Calculated properties

Formula; System; Method; Remark; Stable charge q between the valence and conduction band edges of a-InGaZnO4 [e]
Sc on Al's site near the interface of amorphous Al2O3 on amorphous InGaZnO4; 0.5 Å into the amorphous Al2O3 from interface 2, at a site bonded to 4 O; HSE06; "one site in one model; shallow levels aren't counted"; 0.00
K interstitial near the amorphous SiO2/amorphous InGaZnO4 interface; 2.0 Å into the amorphous SiO2 from interface 2, bonded to 6 O at charge +1; r2SCAN; "one site in one model; shallow levels aren't counted"; 1
Sn on Ga's site near the interface of amorphous HfO2 on amorphous InGaZnO4; 1.2 Å into the amorphous InGaZnO4 from interface 1; HSE06; "one site in one model; shallow levels aren't counted; includes a wider rearrangement of the stack"; 1